{"formula": "AlO4Pt", "sg": "I41md, tetragonal", "xc": "r2SCAN", "average on-site IFC (Pt) [N/m]": 774, "average on-site IFC (Al) [N/m]": 258, "average on-site IFC (O) [N/m]": 289}
{"formula": "Cl12ReTe2", "sg": "P-1, triclinic", "xc": "r²SCAN+rVV10", "average on-site IFC (Re) [N/m]": 305, "average on-site IFC (Te) [N/m]": 229, "average on-site IFC (Cl) [N/m]": 86}
{"formula": "perovskite-type BLaRh3", "xc": "r2SCAN", "average on-site IFC (La) [N/m]": 128, "average on-site IFC (Rh) [N/m]": 127, "average on-site IFC (B) [N/m]": 166}
{"formula": "Hg2Te3Zn", "sg": "Cc, monoclinic", "xc": "r²SCAN+rVV10", "average on-site IFC (Hg) [N/m]": 64, "average on-site IFC (Zn) [N/m]": 81, "average on-site IFC (Te) [N/m]": 110}
{"formula": "Y3TaO7", "sg": "P-1", "xc": "r2SCAN", "average on-site IFC (Y) [N/m]": 225, "average on-site IFC (Ta) [N/m]": 480, "average on-site IFC (O) [N/m]": 199}
{"formula": "Br8CsH2Os", "sg": "P-1, triclinic", "xc": "r²SCAN+rVV10", "average on-site IFC (Cs) [N/m]": 22, "average on-site IFC (Os) [N/m]": 269, "average on-site IFC (H) [N/m]": 85, "average on-site IFC (Br) [N/m]": 89}
{"formula": "HfNa8Sb4", "sg": "Fd-3m, cubic", "xc": "r²SCAN+rVV10", "average on-site IFC (Na) [N/m]": 27, "average on-site IFC (Hf) [N/m]": 204, "average on-site IFC (Sb) [N/m]": 82}
{"formula": "N2OSr3Zn", "sg": "P4/mmm, tetragonal", "xc": "r2SCAN", "average on-site IFC (Sr) [N/m]": 109, "average on-site IFC (Zn) [N/m]": 229, "average on-site IFC (O) [N/m]": 83, "average on-site IFC (N) [N/m]": 157}
{"formula": "Al2O12P3Rb3", "sg": "Cmc21, orthorhombic", "xc": "r2SCAN", "average on-site IFC (Rb) [N/m]": 35, "average on-site IFC (Al) [N/m]": 474, "average on-site IFC (P) [N/m]": 1049, "average on-site IFC (O) [N/m]": 369}
{"formula": "Y2ScAlO6", "sg": "P21/c", "xc": "r2SCAN", "average on-site IFC (Y) [N/m]": 227, "average on-site IFC (Sc) [N/m]": 311, "average on-site IFC (Al) [N/m]": 289, "average on-site IFC (O) [N/m]": 200}
{"formula": "H2Na2Ni3O10P2", "sg": "C2/m, monoclinic", "xc": "r²SCAN+U", "average on-site IFC (Na) [N/m]": 31, "average on-site IFC (Ni) [N/m]": 230, "average on-site IFC (H) [N/m]": 261, "average on-site IFC (P) [N/m]": 966, "average on-site IFC (O) [N/m]": 343}
{"formula": "BiCr2GaS6", "sg": "P21/m, monoclinic", "xc": "r2SCAN", "average on-site IFC (Bi) [N/m]": 122, "average on-site IFC (Ga) [N/m]": 181, "average on-site IFC (Cr) [N/m]": 180, "average on-site IFC (S) [N/m]": 137}
{"formula": "Ca4Se3S", "sg": "P2/c", "xc": "r²SCAN+rVV10", "average on-site IFC (Ca) [N/m]": 84, "average on-site IFC (Se) [N/m]": 92, "average on-site IFC (S) [N/m]": 83}
{"formula": "AsLaRh", "sg": "I41md, tetragonal", "xc": "r2SCAN", "average on-site IFC (La) [N/m]": 74, "average on-site IFC (Rh) [N/m]": 105, "average on-site IFC (As) [N/m]": 140}
{"formula": "potassium amide", "sg": "P21/m, monoclinic", "xc": "r²SCAN+rVV10", "average on-site IFC (K) [N/m]": 41, "average on-site IFC (N) [N/m]": 472, "average on-site IFC (H) [N/m]": 243}
{"formula": "FrCmCl4", "sg": "P-1", "xc": "r²SCAN+rVV10", "average on-site IFC (Fr) [N/m]": 31, "mean self-force constant of the Cm atoms [N/m]": 149, "average on-site IFC (Cl) [N/m]": 60}
{"formula": "stannite CoCu2S4Si", "xc": "r2SCAN", "average on-site IFC (Cu) [N/m]": 76, "average on-site IFC (Co) [N/m]": 124, "average on-site IFC (Si) [N/m]": 263, "average on-site IFC (S) [N/m]": 178}
{"formula": "CaC6", "sg": "R-3m", "xc": "r2SCAN", "average on-site IFC (Ca) [N/m]": 78, "average on-site IFC (C) [N/m]": 636}
{"formula": "LaNi4Si", "sg": "Cmmm, orthorhombic", "xc": "r2SCAN", "average on-site IFC (La) [N/m]": 113, "average on-site IFC (Ni) [N/m]": 118, "average on-site IFC (Si) [N/m]": 147}
{"formula": "GeN4SnZn2", "sg": "Pmn21, orthorhombic", "xc": "r2SCAN", "average on-site IFC (Zn) [N/m]": 160, "average on-site IFC (Sn) [N/m]": 361, "average on-site IFC (Ge) [N/m]": 427, "average on-site IFC (N) [N/m]": 277}
{"formula": "Bi2MgTiO6", "sg": "R3", "xc": "r2SCAN", "average on-site IFC (Bi) [N/m]": 182, "average on-site IFC (Mg) [N/m]": 164, "average on-site IFC (Ti) [N/m]": 345, "average on-site IFC (O) [N/m]": 166}
{"formula": "lutetium metaphosphate", "sg": "Cc, monoclinic", "xc": "r2SCAN", "average on-site IFC (Lu) [N/m]": 265, "average on-site IFC (P) [N/m]": 1050, "average on-site IFC (O) [N/m]": 399}
{"formula": "Ba4GeP", "sg": "P4/mmm, tetragonal", "xc": "r2SCAN", "average on-site IFC (Ba) [N/m]": 38, "average on-site IFC (Ge) [N/m]": 48, "average on-site IFC (P) [N/m]": 50}
{"formula": "magnesium indium oxide", "sg": "Imma, orthorhombic", "xc": "r2SCAN", "average on-site IFC (Mg) [N/m]": 155, "average on-site IFC (In) [N/m]": 288, "average on-site IFC (O) [N/m]": 195}